Formula, Case, Method, Remark, Bond length Ta-H [Å], Shortest bond length Ta-N [Å], Longest bond length Ta-N [Å]
"bare θ-TaN(0001), ending in Ta", "surface Ta atom (bonded to H and 3 N; level with the adsorbate-free surface's top heavy atom) beside reacted MeOH (split into CH3O (on Ta) and H (on Ta)), coverage 1.12 × 10¹⁴ cm⁻²", r²SCAN+rVV10, "the surface is metastable, as it has a lower form; other products may be lower", 1.84, 2.21, 2.24